We ran DFT-PBEsol on triclinic ordered PdTe₀.₇₅Se₀.₂₅S [P1, no. 1] and found that its ΔHf is -0.28 eV atom⁻¹. We ran r2SCAN+rVV10 on orthorhombic ordered Sn₀.₅Si₀.₂₅Ge₀.₂₅O₂ [Immm, no. 71] and found that its ΔHf is -2.13 eV atom⁻¹.